## amorphous SiO2 with 4.1 OH per nm², reaction O-H* + Ru(EtCp)2 → O-Ru(EtCp)* + EtCpH (Ru(EtCp)2 = bis(ethylcyclopentadienyl)ruthenium) at a full inhibitor layer of butylphosphonic acid (bound by BuPO3H2 + OH* → PC4H10O3* + H2O; 3.4 per nm²), 1.45 nm² cell, gas at 10 Pa
transition-state theory on optB88-vdW//r2SCAN+rVV10 results
remark: not checked against measurements; from a constrained structure, not a true saddle; one patch of a glass that a learned potential made; the slab has a lower form; with estimated vibrations
log10 of the first-order rate constant for reaction of the adsorbed species, in s⁻¹, at 250 °C: -62.5

## amorphous HfO2 with 6.7 OH per nm², reaction O-H* + HfCp2Me2 → O-Hf(C5H5)Me2* + CpH (HfCp2Me2 = bis(cyclopentadienyl)dimethylhafnium) at a full inhibitor layer of butanethiol (bound by BuSH + OH* → C4H9S* + H2O; 3.3 per nm²), 1.19 nm² cell, gas at 10 Pa
transition-state theory on HSE06-D3(BJ)//r2SCAN+rVV10 results
remark: not checked against measurements; a surface atom is drawn up, over an unknown barrier; an unconfirmed saddle; one patch of a glass that a learned potential made; with estimated vibrations
log10 of the first-order rate constant for reaction of the adsorbed species, in s⁻¹, at 250 °C: -15.9

## OH-terminated amorphous Al2O3 (7.2 OH nm⁻²), reaction O-[C2H5]* + MoO2Cl2 → O-MoO2Cl* + [C2H5]Cl at a full inhibitor layer of iodoethane (bound by EtI + H* → C2H5* + HI; 4.5 per nm²), 1.11 nm² cell, gas at 10 Pa
transition-state theory on HSE06-D3(BJ)//r2SCAN+rVV10 results
remark: not checked against measurements; from a constrained structure, not a true saddle; one patch of a glass that a learned potential made; the slab has a lower form; with estimated vibrations
log10 of the first-order rate constant for reaction of the adsorbed species, in s⁻¹, at 400 °C: 0.0

## amorphous Si3N4 with 4.3 NH2 and 4.3 NH per nm², reaction [C3H4F3S]* + MoO2Cl2 → Cl* + [C3H4F3S]MoO2Cl at a full inhibitor layer of CF3C2H4SH (bound by CF3C2H4SH + NH2* → C3H4SF3* + NH3; 3.4 per nm²), less one molecule per cell,, 1.16 nm² cell, gas at 10 Pa
transition-state theory on HSE06-D3(BJ)//r2SCAN+rVV10 results
remark: not checked against measurements; a higher saddle may lie on the way; a lower path may exist; an unconfirmed saddle; its edge-sharing tetrahedra may be unusually reactive; one patch of a glass that a learned potential made; the reference layer relaxed to a lower form; the slab has a lower form; with estimated vibrations
log10 of the first-order rate constant for reaction of the adsorbed species, in s⁻¹, at 400 °C: 2.0

## W (110), bare, reaction HfCp(NMe2)3 → Hf(C5H5)(NMe2)2* + NMe2* (HfCp(NMe2)3 = (cyclopentadienyl)tris(dimethylamido)hafnium) at a full inhibitor layer of 1-hexyne (bound by BuCCH → C6H9* + ½ H2; 5.4 per nm²), 1.48 nm² cell, gas at 10 Pa
transition-state theory on rev-vdW-DF2//r2SCAN+rVV10 results
remark: not checked against measurements; from a constrained structure, not a true saddle; with estimated vibrations
log10 of the first-order rate constant for reaction of the adsorbed species, in s⁻¹, at 250 °C: -87.8

## Ru (0001), bare, reaction Hf(NMe2)4 → Hf(NMe2)3* + NMe2* (Hf(NMe2)4 = tetrakis(dimethylamido)hafnium) at a full inhibitor layer of methanesulfonic acid (bound by MeSO3H → CH3SO3* + ½ H2; 5.7 per nm²), less one molecule per cell,, 1.57 nm² cell, gas at 10 Pa
transition-state theory on rev-vdW-DF2//r2SCAN+rVV10 results
remark: not checked against measurements; from a constrained structure, not a true saddle; with estimated vibrations
log10 of the first-order rate constant for reaction of the adsorbed species, in s⁻¹, at 250 °C: -35.1

## bare (100) face of TiN, reaction Ru(EtCp)(dmpd) → Ru(dmpd)* + EtCp* (Ru(EtCp)(dmpd) = (2,4-dimethylpentadienyl)(ethylcyclopentadienyl)ruthenium) at a full inhibitor layer of butanal (bound by butanal → C4H7O* + ½ H2; 5.6 per nm²), 1.78 nm² cell, gas at 10 Pa
transition-state theory on rev-vdW-DF2//r2SCAN+rVV10 results
remark: not checked against measurements; a surface atom is drawn up, over an unknown barrier; from a constrained structure, not a true saddle; with estimated vibrations
log10 of the first-order rate constant for reaction of the adsorbed species, in s⁻¹, at 250 °C: -53.6